{"compound": "rhombohedral BaSrCuGe", "space_group": "R3m", "method": "optB88-vdW", "density of states within about 0.2 eV of the Fermi level [states/eV per atom]": 0.784, "mean Fermi velocity [10⁵ m/s]": 2.743}
{"compound": "Ba2N", "space_group": "R-3m", "system": "(11-20) surface, 9.9 Å film", "method": "PBEsol", "density of states within about 0.2 eV of the Fermi level [states/eV per atom]": 0.449}
{"compound": "tetragonal Ti₂Ru₃Ga", "space_group": "P4/mmm", "method": "vdW-DF-C09", "density of states within about 0.2 eV of the Fermi level [states/eV per atom]": 0.401}
{"compound": "MoIr2", "space_group": "I41/amd", "system": "(001) surface, 17.3 Å film", "method": "r2SCAN+SOC", "density of states within about 0.2 eV of the Fermi level [states/eV per atom]": 0.699}